Simulation summary

rev-vdW-DF2 run on AlH_ads → Al_ads + H_ads on the (111) surface of nickel (remark: this method puts whole depositions too far uphill) finished: reaction energy for separately adsorbed reactants and products = -0.13 eV